DFT results

Calculations on the GaN(0001)–ZrAl<sub>3</sub> interface with r²SCAN with HSE06 band edges (remark: this method failed its lab check) yield a Schottky barrier to the conduction band of 0.49 eV and a Schottky barrier to the valence band of 2.67 eV.
With r²SCAN+rVV10 with HSE06 band edges, we obtain for C2/c Nb2O5(100) on R3m MoS2(0001) a VBO (Nb<sub>2</sub>O<sub>5</sub> − MoS<sub>2</sub>) of -2.87 eV and a CBO (Nb<sub>2</sub>O<sub>5</sub> − MoS<sub>2</sub>) of -0.17 eV.
With r²SCAN+rVV10 with dielectric-dependent hybrid r²SCAN band edges, we obtain for the CdTe(110)/GaAs(110) interface (remark: this method missed its lab check) a VBO (CdTe − GaAs) of -0.54 eV and a CBO (CdTe − GaAs) of -0.28 eV. Experiment gives the interface of GaAs with CdTe a valence band offset of 0.08 eV (in size, (001) face, average, CdTe(001) on GaAs(001), photoemission) and a conduction band offset of 0.03 eV (in size, (001) face, average, CdTe(001) on GaAs(001), photoemission).
With r²SCAN+rVV10 with HSE06 band edges, we obtain for the HfO<sub>2</sub>(010) [Pbca]/Na<sub>2</sub>O(110) interface a VBO (HfO<sub>2</sub> − Na<sub>2</sub>O) of -0.20 eV and a CBO (HfO<sub>2</sub> − Na<sub>2</sub>O) of 2.22 eV.
Calculations on the Si(110)–α-FeSi<sub>2</sub> interface, with interfacial Bi with r2SCAN meta-GGA yield an interfacial energy per unit area (γ<sub>int</sub>) of 1.63 J/m^2.
Calculations on ML WSSe (Se side down) contacted by Co(10-10) with r²SCAN+rVV10 yield a work of adhesion W<sub>adh</sub> for rigid separation of 0.928 J/m^2, an interface distance d of 2.314 Å, a WF of the contact of 4.844 eV and a sheet-induced vacuum level shift of -0.008 eV.
With r²SCAN+rVV10, we obtain for P63mc ZnO(0001)A on F-43m BAs(111)B a separation work of 3.50 J/m^2, a shortest film–substrate distance of 1.40 Å and a potential step due to the interface dipole of -1.07 eV.
Calculations on monolayer SnSe on TiS2 with r²SCAN+rVV10 with HSE06 band edges (remark: this method failed a lab check: a barrier's change between two contacts, against spectra) yield a Schottky barrier to the conduction band of 1.542 eV and a Schottky barrier to the valence band of 0.004 eV.
With r²SCAN+rVV10 with HSE06 band edges, we obtain for ML PtSe<sub>2</sub> contacted by PdBi<sub>2</sub> (remark: this method failed a lab check: a barrier's change between two contacts, against spectra) a Schottky barrier to the conduction band of 0.569 eV and a Schottky barrier to the valence band of 1.172 eV.
With r²SCAN with HSE06 band edges, we obtain for the CdZnTe<sub>2</sub>(001)–Sc<sub>5</sub>Sn<sub>3</sub> interface (remark: this method failed its lab check) a Schottky barrier to the conduction band of 0.39 eV and a Schottky barrier to the valence band of 1.09 eV.
Calculations on R3m GeTe(11-20) on R-3c LaAlO3(11-20) with r²SCAN+rVV10 with HSE06 band edges yield a VBO (GeTe − LaAlO<sub>3</sub>) of 3.47 eV and a CBO (GeTe − LaAlO<sub>3</sub>) of -1.07 eV.
Calculations on La(111) deposited on SrHfO<sub>3</sub>(001) with r²SCAN+rVV10 (remark: this method failed a lab check: a work of adhesion's change between two substrates) yield an ideal work of separation (W<sub>sep</sub>) of 1.51 J/m^2, a min(W<sub>sep</sub>, 2γ_metal) of 1.51 J/m^2 and an equilibrium wetting angle θ<sub>eq</sub> of 40 degrees.
With r²SCAN+rVV10, we obtain for the tetragonal GeO<sub>2</sub>(100)/LaOF(001) interface a separation work of 1.46 J/m^2, a shortest film–substrate distance of 1.88 Å and a potential step due to the interface dipole of 1.85 eV.
Calculations on the K(110)/Sc<sub>2</sub>Se<sub>3</sub>(001) interface with r²SCAN+rVV10 (remark: this method failed a lab check: work of separation) yield a separation work of 0.79 J/m^2.
Calculations on the YN(100)/TiO<sub>2</sub>(100) [P4<sub>2</sub>/mnm] interface with r²SCAN+rVV10 yield a separation work of 0.75 J/m^2, a shortest film–substrate distance of 2.36 Å and a potential step due to the interface dipole of -1.96 eV.
Calculations on the CrSb(0001)/UO<sub>2</sub>F<sub>2</sub>(0001) interface with r²SCAN+rVV10 with HSE06 band edges (remark: this method failed a lab check: a barrier's change between two metals on one substrate) yield a Schottky barrier to the conduction band of 1.10 eV and a Schottky barrier to the valence band of 3.21 eV.
Calculations on the MgSiAs<sub>2</sub>(001)/InGaAs<sub>2</sub>(001) [zincblende (100)] interface, coincidence cell 2 with HSE06 hybrid DFT (remark: not checked against measurements) yield a VBO (MgSiAs<sub>2</sub> − InGaAs<sub>2</sub>) of -0.40 eV and a CBO (MgSiAs<sub>2</sub> − InGaAs<sub>2</sub>) of 0.76 eV.
Calculations on the ZnSnP<sub>2</sub>(110)/AlGaAs<sub>2</sub>(112) [zincblende (110)] interface, coincidence cell 3 with r²SCAN+rVV10 yield a separation work of 1.88 J/m^2, a shortest cross-interface distance d<sub>min</sub> of 2.35 Å and an interface dipole barrier of 0.06 eV.
Calculations on the InAlAs<sub>2</sub>(110)–TiNi interface with r²SCAN with HSE06 band edges (remark: this method failed its lab check) yield a Schottky barrier to the conduction band of 0.36 eV and a Schottky barrier to the valence band of 1.00 eV.
With r²SCAN+rVV10, we obtain for the LiGa(110)/Ni<sub>5</sub>Ge<sub>3</sub>(100) interface a separation work of 2.47 J/m^2, a shortest film–substrate distance of 2.29 Å and a contact potential difference of -0.83 eV.
Calculations on Pm-3m LaMg(100) on I41/amd ZrSiO4(110) with r²SCAN+rVV10 (remark: this method failed a lab check: work of separation) yield a separation work of 1.29 J/m^2.
Calculations on TaSi3 on amorphous Al2O3 with r2SCAN meta-GGA (remark: a learned potential made the glass) yield a work function of the separated electrode of 4.624 eV and a work of adhesion W<sub>ad</sub> for rigid separation of 1.286 J/m^2.
Calculations on In in place of Ge at the interface of NiGe(212) on Ge(001) (1.55×10¹⁴ per cm²) with r2SCAN meta-GGA (remark: the Fermi level reaches a band edge; an idealized interface; this method failed its lab check) yield a Schottky barrier height change for electrons relative to the clean interface of 0.03 eV.
With r2SCAN meta-GGA, we obtain for the diamond(111)–V<sub>3</sub>Sn interface an interfacial energy per unit area (γ<sub>int</sub>) of 2.84 J/m^2.